Calculated properties

Formula	Symmetry	System	Method	Result	experiment
WVS2Te2	P3m1	-	PBE+D3(BJ)	density 7.510 g/cm³; mean distance to the nearest neighbour 2.488 Å; lattice constant a 3.329 Å; lattice constant c 12.77 Å; mean distance from the W site to its 6 nearest neighbours 2.572 Å	-
germanium carbide	R-3m	-	PBE	density 5.572 g/cm³; mean distance to the nearest neighbour 1.792 Å; lattice constant a 3.252 Å; lattice constant c 16.52 Å; mean distance from the Ge site to its 3 nearest neighbours 2.014 Å	-
cubic double perovskite BYNO	-	+0.75% biaxial strain in the (110) plane	PBE	density 5.912 g/cm³; mean distance to the nearest neighbour 2.231 Å; shortest distance from Ba to its first shell of neighbours 2.992 Å; longest distance from Ba to its first shell of neighbours 3.036 Å; strain normal to the (110) plane -0.556 %	unstrained Ba2YNbO6 (Fm-3m): density = 6.11 g/cm³
ScGaO3	Pnma	-	r²SCAN	density 5.358 g/cm³; mean distance to the nearest neighbour 1.987 Å; lattice constant a 5.354 Å; lattice constant b 7.489 Å; lattice constant c 5.030 Å; shortest distance from Ga to another atom 1.950 Å	-
K5AgTe3	P-62m	-	PBEsol	density 2.980 g/cm³; mean distance to the nearest neighbour 3.119 Å; lattice constant a 9.381 Å; lattice constant c 5.017 Å; mean distance from the Te site to its first shell of neighbours 2.740 Å	-
cubic cesium lead fluoride	Pm-3m	-1% uniaxial strain along [001]	PBEsol	density 5.987 g/cm³; mean distance to the nearest neighbour 2.590 Å; shortest distance from Pb to its first shell of neighbours 2.378 Å; longest distance from Pb to its first shell of neighbours 2.406 Å; mean transverse strain 0.186 %	unstrained CsPbF3 (Pm-3m): density = 6 g/cm³
ThPd4Al8	I4/mmm	-	PBEsol	density 6.878 g/cm³; mean distance to the nearest neighbour 2.662 Å; lattice constant a 8.856 Å; lattice constant c 5.378 Å; mean distance from the Pd site to its 10 nearest neighbours 2.673 Å	-
yttrium orthoaluminate	Imma	at 2 GPa	PBEsol	density 5.456 g/cm³; mean distance to the nearest neighbour 1.948 Å; shortest distance from Al to another atom 1.875 Å	YAlO3 (orthorhombic perovskite, Pnma) at ambient pressure: density = 5.35 g/cm³